Pr2Ni7P4 in Pmn2_1, no. 31 was studied in DFT (r2SCAN), where its average interband ε₂ between 800 and 2500 nm equals 37.
Y4Pt5Cu in C2/m, no. 12 was studied in DFT (r2SCAN), where its average interband ε₂ between 800 and 2500 nm equals 41.
Sr2Pd15Bi2 in R-3m was studied in DFT (r2SCAN), where its average interband ε₂ between 800 and 2500 nm equals 54.
Within DFT (r2SCAN), Zr4RhZn in P4/mmm, no. 123 is found to have an average interband ε₂ between 800 and 2500 nm of 38.